Crystal	Theory	Remark	Result
Hg<sub>0.375</sub>Cd<sub>0.125</sub>Mg<sub>0.5</sub>Te–Cd<sub>x</sub>Mg<sub>1−x</sub>Te (x = 0.875) heterointerface on a (001) CdTe substrate	HSE06 + SOC	-	conduction band discontinuity ΔE<sub>c</sub> (positive if higher in the second layer) 0.158 eV; valence band discontinuity ΔE<sub>v</sub> (positive if higher in the first layer) -0.0226 eV; calculated E<sub>g</sub>(first layer) 1.31 eV; calculated E<sub>g</sub>(second layer) 1.45 eV
rhombohedral Sr<sub>3</sub>P<sub>2</sub>O<sub>8</sub>(0001) on top of rhombohedral MoS<sub>2</sub>(0001)	r2SCAN+rVV10 with HSE06 band edges	-	valence band discontinuity ΔE<sub>v</sub> (positive if higher in the film) -0.192 eV; conduction band discontinuity ΔE<sub>c</sub> (positive if higher in the film) 5.93 eV
tetragonal YSi<sub>2</sub>(001) on a cubic CaSe(100) substrate	r2SCAN+rVV10	this method failed a lab check: work of separation	work of separation 0.512 J/m²
tetragonal MnF<sub>2</sub>(100) on a cubic SnTe(100) substrate	r2SCAN+rVV10	-	work of separation 0.335 J/m²; minimum interfacial distance 2.93 Å; interface dipole Δ 0.797 eV